Simulation summary

Compound  Space group  Functional  Result
Ba5Si2N6  C2/m, No. 12  DFT-HSE06  calculated Eg^dir 2.09 eV; calculated band gap with SOC 1.97 eV
Pd2Ni2Hf3As4  Pm, No. 6  DFT-r2SCAN  E_form -0.81 eV per atom
CuRb3Br5  Ibam, No. 72  DFT-HSE06  magnitude of the largest Cu magnetic moment within atomic spheres 0.62 μ_B
Ni3In  Pmmn  DFT-r2SCAN  largest magnetic moment from the spin density integrated over an atomic sphere 0.40 μ_B